monoclinic zirconium(IV) oxide (P21/c), complex formed by N at the O position and Ti at the Zr position, charge +2, spin 1/2, on the O site with 3 Zr at a mean 2.09 Å, about C1 symmetry, nucleus: Zr with 7 O at 2.02 to 2.29 Å, 3.07 Å from the atom with the most spin by hybrid DFT (HSE06) => net spin on the atom (in its Voronoi cell) 0.012 electrons, net s spin on the atom (in its PAW sphere) 0.004 electrons, net p spin on the atom (in its PAW sphere) 0.002 electrons, net d spin on the atom (in its PAW sphere) 0.007 electrons
C (Fd-3m), Zn on C's site, charge 0, spin 1, about C2v symmetry, nucleus: Zn with 4 C at 1.78 to 1.84 Å, part of the defect, 1.84 Å from the atom with the most spin by PBEsol on HSE06 geometries => quadrupole coupling eQVzz/h of ⁶⁷Zn -69.2 MHz, net spin on the atom (in its Voronoi cell) 0.252 electrons
4H-carborundum (P63mc), complex formed by As at the Si position and an interstitial H atom, k-type Si site, M = 1 μB (q = +1), M = 0 μB (q = 0), metastable structure at q = +1 by HISS (remark: one charge is never the lowest (negative U)) => mass-weighted displacement ΔQ between the charge states (+1/0) 1.06 amu^½ Å, largest displacement of an atom between the charge states (+1/0) 0.15 Å
gas-phase reaction Sb(CF3)3 → Sb(CF3)2 + CF3 by a collision-limit estimate on r2SCAN-D4//PBE0-D3(BJ) (remark: not checked against measurements) => log10 of an upper bound on the high-pressure rate constant in s⁻¹ (300 °C) 0.8, log10 of an upper bound on the high-pressure rate constant in s⁻¹ (400 °C) 3.7
cubic LiF (lithium fluoride) (Fm-3m), (211) face, F site 2.03 Å under the highest surface atom, optimized 1×1 slab, 15.5 Å thick, cut between layers with spacing d = 0.81 Å, Li + F termination at both top and bottom by DFT (r2SCAN) (remark: the clean faces are a reconstruction, which may need heat to form) => outward displacement from the bulk site 0.01 Å, lateral displacement from the bulk site 0.03 Å, Bader charge -0.91 e, shortest F-Li distance 1.882 Å
ZrO2:Nd (Pca2₁, 6.25% cation-site substitution, 1.56% of O sites vacant for charge balance), (111) film with ε_xx = ε_yy = +2% in the film plane, one Zr30Nd2O63 SQS supercell, homogeneous reversal via space group Pbcm, O atoms traversing the cation planes by HSE06 on r2SCAN+rVV10 geometries (remark: 4f levels left out) => calculated band gap (at the transition state) 4.87 eV
initially bare Al(111), then modified (added Cl: 3.6 per nm²), recoil ejection of AlCl from the surface, kick along the outward normal to the group fragment of 1 Al and 1 Cl as a whole, which has 2 Al-Al and 2 Al-Cl bonds to the surface and whose Al lies 1.65 Å below the highest atom, 0.83 nm² cell at 0 K by PBEsol on r2SCAN geometries (remark: the same calculation in r2SCAN missed its lab check on differences between elements' cohesive energies) => frozen-atom removal energy (to take neutral fragment of 1 Al and 1 Cl far away with every atom frozen) 2.99 eV
bare NiAl(110), ordered monolayer of the carboxylic acid C9H18O2 (R-COOH → RCOO* + ½ H2, R = octyl) by optB88-vdW on rev-vdW-DF2 geometries (remark: not checked against measurements; a small difference, which magnifies errors) => reaction energy per added molecule (on going from 3.46 to 4.33 per nm², negative if favourable) -2.8 eV
clean GaSb(110), neutral Si atom on Ga's site, 1.58 nm² cell by r2SCAN+rVV10 => mean length of the Si atom's bonds to the host (in the top atomic layer) 2.59 Å, mean length of the Si atom's bonds to the host (in the second atomic layer) 2.61 Å, mean length of the Si atom's bonds to the host (in the third atomic layer) 2.62 Å, mean length of the Si atom's bonds to the host (in the fourth atomic layer) 2.62 Å, mean length of the Si atom's bonds to the host (in the sixth atomic layer) 2.63 Å
model 3 of an O vacancy near the interface of SiO2 on polar 4H-SiC faces, 5.6 Å into the amorphous SiO2 from interface 1, the Si face, (0001), of 4H-SiC against SiO2, total charge 0, reaction: Si-Si + H2 → Si-H + H-Si by hybrid DFT (HSE06) (remark: one path at one site in one model; may include a change elsewhere in the stack; not checked against measurements) => energy of the initial state relative to the neutral site alone and H2 in the gas 0.03 eV, energy of the transition state relative to the neutral site alone and H2 in the gas 1.94 eV, energy of the final state relative to the neutral site alone and H2 in the gas -1.46 eV
orthorhombic NiSi (nickel monosilicide) (Pnma), isolated 0.67 nm thick (010) slab, slab of 4 atomic layers, ordered Cl adlayer (3.5 atoms/nm²) on the top surface, 300 K, transport along [001] by RPBE on rescaled r2SCAN geometries (remark: not checked against measurements) => ballistic conductance per width 2.85 G₀/nm, ballistic conductance per cross-sectional area 0.326 ×10¹⁵ S/m², ratio to the bulk's ballistic conductance per area 0.665, ratio to the bulk's conductivity (at the same constant relaxation time) 0.326, ratio to the clean film's ballistic conductance (along the same crystal direction) 0.714
monoclinic gallium sesquioxide, complex formed by Ti at the Ga position and a Ga monovacancy, charge +1, spin 1/2, on the Ga site with 4 O at a mean 1.84 Å and the Ga site with 4 O at a mean 1.84 Å, about C2 symmetry, nucleus: O with 2 Ga at 1.87 to 2.03 Å and 1 Ti at 2.05 Å, 3.15 Å from the atom with the most spin, mean of 2 alike by hybrid DFT (HSE06) (remark: the ground state is unsure; may be spin-contaminated) => principal ¹⁷O hyperfine value (smallest in size) -25.5 MHz, principal ¹⁷O hyperfine value (middle in size) -26.5 MHz, principal ¹⁷O hyperfine value (largest in size) 217 MHz, core-polarization part of the isotropic ¹⁷O hyperfine coupling -70.0 MHz